{"formula": "amorphous mixed oxide of indium, gallium and zinc in the atomic proportions 3:1:2", "case": "Zn atom (neighbours O at 1.95, 1.97 and 2.00 Å; H at 1.64 Å; nearest metal Zn at 3.12 Å; 1.64 Å from the defect) at two interstitial H from a split H2 (charge 0; as one H on metal and a hydroxyl; the metals nearest to either H are Zn at 1.6 Å, Zn at 1.9 Å, Ga at 2.3 Å, Zn at 2.5 Å and In at 2.7 Å)", "xc": "HSE06 ΔSCF on r2SCAN geometries", "remark": "not checked against measurements; a learned potential made the glass; includes a lasting rearrangement of the glass", "core-electron binding energy shift ΔCEBE of Zn 2p from the Zn mean in the defect-free film [eV]": 0.12}
{"formula": "amorphous SiO2 on amorphous InGaZnO4", "case": "Zn atom (bonded to 4 O at 1.92 to 2.19 Å; 3.3 Å from the defect's centre; 6.2 Å into the amorphous InGaZnO4 from the interface) at an O vacancy with added 2 H (charge +4; 6.0 Å into the amorphous InGaZnO4 from the interface) in a stack", "xc": "HSE06 ΔSCF", "remark": "atoms' shifts narrowly missed their lab check; one small model of the interface; includes a wider rearrangement of the stack; an unsure alignment; the passivant doesn't stay bonded at the defect", "defect-induced shift in the Zn 2p binding energy of the same atom [eV]": 1.17}
{"formula": "amorphous Ga-Zn oxide (Ga:Zn = 1:5)", "case": "Zn atom (neighbours O at 1.96, 1.97, 2.00 and 2.07 Å; nearest metal Zn at 2.67 Å; 2.36 Å from the defect) at interstitial H (charge +1; as a hydroxyl; nearest metals Zn at 2.4 Å, Zn at 2.4 Å, Zn at 2.5 Å, Zn at 2.5 Å and Zn at 2.7 Å)", "xc": "LAK ΔSCF on r2SCAN geometries", "remark": "not checked against measurements; a learned potential made the glass; without the cell's charged background, about 0.2 eV higher per unit of positive charge", "core-electron binding energy shift ΔCEBE of Zn 2p from the Zn mean in the defect-free film [eV]": 0.08}
{"formula": "amorphous Ga-Zn oxide (Ga:Zn = 2:1)", "case": "metal atom (of those within 4 Å) whose 1s level changes most at an O vacancy (charge +2)", "xc": "r2SCAN ΔSCF", "remark": "not checked against measurements; a learned potential made the glass; without the cell's charged background, about 0.2 eV higher per unit of positive charge; some sites include a lasting rearrangement of the glass", "average Zn 2p chemical shift for zinc bonded to 3 O (7 sites, relative to the mean zinc binding energy in the defect-free film) [eV]": 0.65, "average Zn 2p chemical shift for zinc bonded to 4 O (4 sites, relative to the mean zinc binding energy in the defect-free film) [eV]": 0.41}
{"formula": "amorphous mixed oxide of indium, gallium and zinc in the atomic proportions 2:1:3", "case": "Zn atom (neighbours O at 1.93, 1.96, 2.05 and 2.08 Å; nearest metal Zn at 2.94 Å), quenched, defect-free, sample ID 7", "xc": "HSE06 ΔSCF on r2SCAN geometries", "remark": "not checked against measurements; a learned potential made the glass", "core-electron binding energy shift ΔCEBE of Zn 2p from the Zn mean in the defect-free film [eV]": 0.03}
{"formula": "amorphous In-Zn oxide (In:Zn = 1:2)", "case": "Zn atom (with a share of the trapped electrons; neighbours O at 1.88 and 1.95 Å; nearest metal Zn at 2.44 Å; 2.88 Å from the defect) at an O vacancy holding one H (charge -1; as H on metal; the missing O was bonded to 4 Zn; nearest metals Zn at 1.8 Å, Zn at 1.8 Å, Zn at 2.0 Å, Zn at 2.1 Å and Zn at 2.9 Å)", "xc": "LAK ΔSCF on r2SCAN geometries", "remark": "not checked against measurements; a learned potential made the glass; it may ionize in a larger cell; metals trap two of the electrons, and in HSE06 such forms are almost never as stable as charge +1; without the cell's charged background, about 0.2 eV higher per unit of positive charge", "core-electron binding energy shift ΔCEBE of Zn 2p from the Zn mean in the defect-free film [eV]": 0.06}
{"formula": "amorphous mixed oxide of indium, gallium and zinc in the atomic proportions 2:1:2", "case": "nearest metal to an H on metal at interstitial H (charge -1)", "xc": "r2SCAN ΔSCF", "remark": "not checked against measurements; a learned potential made the glass; without the cell's charged background, about 0.2 eV higher per unit of positive charge; some sites include a lasting rearrangement of the glass; most sites probably have a lower form", "average Zn 2p BE shift for the 12 sites with 3 O and 1 H nearest neighbors (vs. the Zn mean in the defect-free film) [eV]": -0.02, "average Zn 2p BE shift for the 4 sites with 4 O and 1 H nearest neighbors (vs. the Zn mean in the defect-free film) [eV]": -0.21}
{"formula": "amorphous Ga-Zn oxide (Ga:Zn = 1:1)", "case": "Zn atom (with a share of the trapped electrons; neighbours O at 2.05, 2.14 and 2.26 Å; nearest metal Zn at 2.42 Å; 4.21 Å from the defect) at an O vacancy holding one H (charge -1; as H on metal; the missing O was bonded to 1 Ga and 2 Zn; nearest metals Ga at 1.7 Å, Zn at 2.0 Å, Zn at 2.3 Å, Zn at 2.8 Å and Ga at 3.6 Å)", "xc": "r2SCAN ΔSCF", "remark": "not checked against measurements; a learned potential made the glass; it may ionize in a larger cell; metals trap two of the electrons; without the cell's charged background, about 0.2 eV higher per unit of positive charge", "core-electron binding energy shift ΔCEBE of Zn 2p from the Zn mean in the defect-free film [eV]": -0.20}
{"formula": "amorphous mixed oxide of indium, gallium and zinc in the atomic proportions 1:1:4", "case": "Zn atom (with a share of the trapped electrons; neighbours O at 2.04, 2.07 and 2.11 Å; nearest metal Zn at 2.67 Å; 1.57 Å from the defect) at an O vacancy with one H 3.4 Å away (charge -1; as H on metal; the missing O was bonded to 1 Ga and 2 Zn; the metals nearest to the vacant site are Zn at 1.6 Å, Zn at 1.7 Å, Zn at 2.1 Å, Zn at 2.2 Å and Zn at 3.3 Å)", "xc": "LAK ΔSCF on r2SCAN geometries", "remark": "not checked against measurements; a learned potential made the glass; it may ionize in a larger cell; metals trap two of the electrons, and in HSE06 such forms are almost never as stable as charge +1; includes a lasting rearrangement of the glass; without the cell's charged background, about 0.2 eV higher per unit of positive charge", "core-electron binding energy shift ΔCEBE of Zn 2p from the Zn mean in the defect-free film [eV]": -0.03}
{"formula": "amorphous InGaZnO4 of low density (4.75 g/cm³)", "case": "Zn atom (neighbours O at 1.94, 1.94 and 2.03 Å; H at 1.62 Å; nearest metal Ga at 2.84 Å; 1.62 Å from the defect) at an O vacancy holding one H (charge -1; as H on metal; the missing O was bonded to 3 In; nearest metals In at 1.7 Å, In at 1.7 Å, In at 2.2 Å, Zn at 3.1 Å and Zn at 3.3 Å)", "xc": "HSE06 ΔSCF on r2SCAN geometries", "remark": "not checked against measurements; a learned potential made the glass; it may ionize in a larger cell; metals trap two of the electrons, and in HSE06 such forms are almost never as stable as charge +1; without the cell's charged background, about 0.2 eV higher per unit of positive charge", "core-electron binding energy shift ΔCEBE of Zn 2p from the Zn mean in the defect-free film [eV]": -0.05}
{"formula": "amorphous In-Zn oxide (In:Zn = 1:3)", "case": "nearest metal to an H on metal at an O vacancy holding one H (charge -1; with two electrons trapped on metals)", "xc": "LAK ΔSCF on r2SCAN geometries", "remark": "not checked against measurements; a learned potential made the glass; without the cell's charged background, about 0.2 eV higher per unit of positive charge; most sites may ionize in a larger cell; some sites aren't minima in HSE06; some sites include a lasting rearrangement of the glass; most sites are probably less stable than at charge +1", "mean shift in Zn 2p core-electron binding energy (ΔCEBE) across 23 sites where the atom is zinc, measured from that element's average in the defect-free film [eV]": 0.03, "lower end of the range of Zn 2p binding-energy shifts ΔEb at 23 Zn sites (zero at the Zn mean of the film without defects) [eV]": -0.40, "Zn 2p core-level shift (CLS) from the mean Zn 2p BE of the defect-free film, maximum across the 23 sites that are Zn [eV]": 0.58}
{"formula": "amorphous HfO2 on amorphous In3GaZn2O8", "case": "Zn atom (bonded to 4 O at 1.90 to 2.12 Å; 2.1 Å from the defect's centre; 5.5 Å into the amorphous In3GaZn2O8 from the interface) at an O vacancy (charge +2; 4.0 Å into the amorphous In3GaZn2O8 from the interface) in a stack", "xc": "r2SCAN ΔSCF on HSE06 geometries", "remark": "atoms' shifts narrowly missed their lab check; one small model of the interface; atoms move off their sites; the defect has rebonded away from its first site", "core-level shift (CLS) of Zn 2p from its mean binding energy inside the pristine (defect-free) amorphous In3GaZn2O8 [eV]": 0.58}
{"formula": "amorphous mixed oxide of indium, gallium and zinc in the atomic proportions 4:2:3", "case": "Zn atom (with a share of the trapped electrons; neighbours O at 1.91, 1.98 and 2.33 Å; nearest metal Ga at 2.50 Å; 1.72 Å from the defect) at an O vacancy (charge 0; the missing O was bonded to 1 In, 1 Ga and 2 Zn; nearest metals Ga at 1.5 Å, Zn at 1.7 Å, Zn at 2.1 Å, In at 2.4 Å and Zn at 3.4 Å)", "xc": "LAK ΔSCF on r2SCAN geometries", "remark": "not checked against measurements; a learned potential made the glass", "core-electron binding energy shift ΔCEBE of Zn 2p from the Zn mean in the defect-free film [eV]": 0.36}
{"formula": "amorphous mixed oxide of indium, gallium and zinc in the atomic proportions 1:3:6", "case": "Zn atom (neighbours O at 1.95, 1.97, 2.00 and 2.01 Å; nearest metal Zn at 2.75 Å), quenched, defect-free, sample ID 6", "xc": "r2SCAN ΔSCF", "remark": "not checked against measurements; a learned potential made the glass", "core-electron binding energy shift ΔCEBE of Zn 2p from the Zn mean in the defect-free film [eV]": 0.07}
{"formula": "amorphous In-Zn oxide (In:Zn = 1:5)", "case": "Zn atom (neighbours O at 1.90, 1.94 and 2.01 Å; H at 1.80 Å; nearest metal Zn at 2.83 Å; 1.8 Å from the defect) at an O vacancy holding one H (charge +1; as H on metal; the missing O was bonded to 1 In and 3 Zn; nearest metals In at 2.0 Å, Zn at 2.1 Å, Zn at 2.3 Å, Zn at 3.1 Å and Zn at 3.2 Å)", "xc": "LAK ΔSCF on r2SCAN geometries", "remark": "not checked against measurements; a learned potential made the glass; without the cell's charged background, about 0.2 eV higher per unit of positive charge", "core-electron binding energy shift ΔCEBE of Zn 2p from the Zn mean in the defect-free film [eV]": 0.44}
{"formula": "amorphous mixed oxide of indium, gallium and zinc in the atomic proportions 4:1:1", "case": "Zn atom (neighbours O at 1.91, 1.91 and 2.06 Å; H at 1.64 Å; nearest metal Ga at 3.01 Å; 1.64 Å from the defect) at an O vacancy with one H 2.6 Å away (charge -1; as H on metal; the missing O was bonded to 3 In and 1 Zn; the metals nearest to the vacant site are Ga at 1.7 Å, In at 1.7 Å, In at 2.5 Å, In at 2.9 Å and Zn at 3.2 Å)", "xc": "LAK ΔSCF on r2SCAN geometries", "remark": "not checked against measurements; a learned potential made the glass; metals trap two of the electrons, and in HSE06 such forms are almost never as stable as charge +1; without the cell's charged background, about 0.2 eV higher per unit of positive charge", "core-electron binding energy shift ΔCEBE of Zn 2p from the Zn mean in the defect-free film [eV]": -0.41}